compound	case	theory	remark	Fermi-contact hyperfine coupling a for silicon-29 [MHz]	axial spin-dipolar term b of the ²⁹Si A-tensor (A∥ = a_iso + 2b) [MHz]
silicon	N_Si–Ge_Si complex, charge 0, spin 1/2, about C3v symmetry, nucleus: Si with 4 Si at 2.34 to 2.36 Å, 3.84 Å from the atom with the most spin, mean of 6 alike	r²SCAN on HSE06 geometries	sensitive to the k-mesh; the isotropic part lacks core polarization	-4.90	0.28